First-principles data

- orthorhombic CuGaSi2P4 (Pmn21): r2SCAN electronic dielectric constant 10.97, lowest optical phonon frequency ω_opt(Γ) 80 cm-1, max. Gamma-point phonon frequency (incl. LO/TO splitting) 525 cm-1
- orthorhombic ThHf(CN2)N2 (Cmcm): r2SCAN electronic dielectric constant 6.10, lowest optical phonon frequency ω_opt(Γ) 44 cm-1, max. Gamma-point phonon frequency (incl. LO/TO splitting) 2072 cm-1, average polar-mode frequency ⟨ω⟩ 89 cm-1
- rhombohedral CsScO2 (R3m): PBEsol electronic dielectric constant 4.67, lowest optical phonon frequency ω_opt(Γ) 64 cm-1, max. Gamma-point phonon frequency (incl. LO/TO splitting) 557 cm-1, ionic dielectric constant ε_ion 20.6, average polar-mode frequency ⟨ω⟩ 199 cm-1
- monoclinic BiCdSe2Cl (C2/m): r2SCAN electronic dielectric constant 8.42
- CsTaO2F2 (P4/mmm): HSE06 electronic dielectric constant 3.19, lowest optical phonon frequency ω_opt(Γ) -99 cm-1, max. Gamma-point phonon frequency (incl. LO/TO splitting) 801 cm-1
- trigonal Na2LiNb3O9 (P3c1): r2SCAN electronic dielectric constant 4.76, lowest optical phonon frequency ω_opt(Γ) 78 cm-1, max. Gamma-point phonon frequency (incl. LO/TO splitting) 912 cm-1, average polar-mode frequency ⟨ω⟩ 171 cm-1
- cubic MgIn2S4 (magnesium thioindate) (Fd-3m): r2SCAN electronic dielectric constant 5.61
- triclinic TlI5 (P-1): r2SCAN electronic dielectric constant 8.45
- monoclinic BeB2Se4 (Pc): r2SCAN electronic dielectric constant 6.91, lowest optical phonon frequency ω_opt(Γ) 101 cm-1, max. Gamma-point phonon frequency (incl. LO/TO splitting) 658 cm-1, inverse effective dielectric constant (1/ε∞ − 1/ε_0) 0.0212
- rhombohedral ordered Ga0.5Al0.5As (R3m): r2SCAN electronic dielectric constant 9.68
- cubic Lu2ZnSe4 (Fd-3m): r2SCAN electronic dielectric constant 6.92
- triclinic KBiTi2O6 (P1): r2SCAN electronic dielectric constant 5.57, lowest optic-mode frequency ω_opt,min 32 cm-1, max. Gamma-point phonon frequency (incl. LO/TO splitting) 865 cm-1, maximum principal value of the titanium Born effective charge tensor 8.34 e, highest principal index of refraction 2.44